With BLYP, we obtain for a two-dimensional crystal of MoS2 a lowest optical phonon frequency at Γ (imaginary shown as negative) of 262.2 cm-1.
With DFT (PBE), we obtain for PbCaCu2Se4 [P4/mmm] a lowest optical phonon frequency at Γ (imaginary shown as negative) of 30.68 cm-1.